First-principles data

compound & case & method & remark & result \\
\hline
monoclinic HfO2(001) between Ti3AlC(001) electrodes & Ti atom (bonded to 3 O at 2.17 to 2.39 Å, 2 Al at 2.59 to 3.01 Å and 1 Ti at 3.33 Å; 3.2 Å from the defect's centre; 1.0 Å outside the electrode's outer plane) at F on C's site (2.1 Å into the electrode from the electrode's outer plane) in a stack & r²SCAN ΔSCF & atoms' shifts narrowly missed their lab check; one small model of the interface; includes a wider rearrangement of the stack; the stack's own moments are left out & Ti 2p3/2 BE (vs. E$_{F}$, calibrated to one measured line) 454.56 eV; Ti 2p BE shift vs. the mean BE inside the defect-free electrode 0.38 eV \\
orthorhombic Hf$_{0.5}$Zr$_{0.5}$O$_{2}$ thin film between (111)-oriented TiN electrodes & Ti atom (bonded to 5 N at 2.04 to 2.13 Å and 1 O at 2.24 Å; bonded to the added O; 2.3 Å into the electrode from the electrode's outer plane that the polarization points away from) at O on N's site (3.5 Å into the electrode from the electrode's outer plane that the polarization points towards) in a stack & LAK ΔSCF on r²SCAN geometries & atoms' shifts narrowly missed their lab check; one small model of the interface; the stack's own moments are left out & Ti 2p3/2 BE (vs. E$_{F}$, calibrated to one measured line) 454.91 eV; Ti 2p BE shift vs. the mean BE inside the defect-free electrode -0.07 eV \\
surface-fluorinated monoclinic HfO$_{2}$(001) bearing 7.6 bridging fluorine atoms per square nanometer & Ti atom (bonded to 4 Cl, and to O of the surface) of intact adsorbed TiCl4, coverage 0.95 × 10¹⁴ cm⁻² & PBEsol ΔSCF on r²SCAN+rVV10 geometries & its lab check passed, but had no case like this; one of several forms of this termination; the surface is metastable, as it has a lower form; its calibration, in a metal, may not carry over; less sure, as electrons probably drifted into a level that the hole pulls down; less sure for a transition metal in a compound & Ti 2p3/2 core-level binding energy (CLBE, from the surface's pre-adsorption vacuum level, aligned to one measured peak) 463.54 eV \\
clean C54-TiSi$_{2}$(001) slab & surface Ti atom (bonded to H and 8 Si, and to C of the adsorbate; level with the adsorbate-free surface's top heavy atom; one of 2 alike) beside intact adsorbed Ti(OiPr)4, coverage 0.64 × 10¹⁴ cm⁻² & r²SCAN ΔSCF on r²SCAN+rVV10 geometries & its lab check passed, but had no case like this; the thin slab distorts; the surface is metastable, as it has a lower form; its calibration, in a metal, may not carry over & Ti 2p3/2 binding energy (referenced to the Fermi level, calibrated to one measured line) 453.79 eV \\
clean TiN(100) & Ti atom (in C9H21O3Ti; bonded to 3 O, and to N of the surface) of the adsorbed product of the step Ti(OiPr)4 → Ti(OiPr)3* + OiPr*, coverage 0.86 × 10¹⁴ cm⁻² & RPBE ΔSCF on r²SCAN+rVV10 geometries & its lab check passed, but had no case like this; not fully relaxed in its magnetic state; its calibration, in a metal, may not carry over; the product may have lower forms; less sure for a transition metal in a compound & Ti 2p3/2 binding energy (referenced to the Fermi level, calibrated to one measured line) 454.78 eV \\
anatase TiO$_{2}$(001) hydroxylated to 4.7 terminal OH groups/nm² & surface Ti atom (bonded to 5 O, and to N of the adsorbate; 1.5 Å below the adsorbate-free surface's top heavy atom) beside intact adsorbed imidazole, coverage 0.78 × 10¹⁴ cm⁻² & HSE06 ΔSCF on r²SCAN+rVV10 geometries & the real surface's full reconstruction is left out; its calibration, in a metal, may not carry over; less sure for a transition metal in a compound & Ti 2p3/2 core-level binding energy (CLBE, from the surface's pre-adsorption vacuum level, aligned to one measured peak) 463.77 eV \\
clean (0001) surface of titanium & surface Ti atom (bonded to 9 Ti, and to Cl of the adsorbate; level with the adsorbate-free surface's top heavy atom; one of 5 alike) beside the adsorbed product of the step WCl5 → WCl4* + Cl*, coverage 0.84 × 10¹⁴ cm⁻² & PBEsol ΔSCF on r²SCAN+rVV10 geometries & its lab check passed, but had no case like this; the product may have lower forms & Ti 2p3/2 binding energy (referenced to the Fermi level, calibrated to one measured line) 453.76 eV; XPS chemical shift of Ti 2p3/2 from the substrate component 0.02 eV \\
chlorinated α-Al$_{2}$O$_{3}$(0001) surface with 5.1 nm⁻² terminal Cl and 5.1 nm⁻² bridging OH & Ti atom (in C9H21O3Ti; bonded to 3 O, and to 3 O of the surface) of the adsorbed product of the step O-H* + Ti(OiPr)4 → O-Ti(OiPr)3* + iPrOH, coverage 0.73 × 10¹⁴ cm⁻² & HSE06 ΔSCF on r²SCAN+rVV10 geometries & its lab check passed, but had no case like this; its calibration, in a metal, may not carry over; the product may have lower forms; less sure, as electrons probably drifted into a level that the hole pulls down; less sure for a transition metal in a compound & Ti 2p3/2 core-level binding energy (CLBE, from the surface's pre-adsorption vacuum level, aligned to one measured peak) 465.12 eV \\